Calculated properties

HSE06 run on 4H-carborundum, Si monovacancy, 4H polytype, charge -2, spin 1, on the quasi-cubic site of Si, about Cs symmetry, nucleus: Si with 4 C at 1.82 to 1.91 Å, 3.68 Å from the atom with the most spin, mean of 4 alike (remark: not fully relaxed; the isotropic part lacks core polarization) finished: ²⁹Si a_iso = 13.8 MHz, silicon-29 dipolar hyperfine coupling constant (A∥ − A_iso)/2 = 0.32 MHz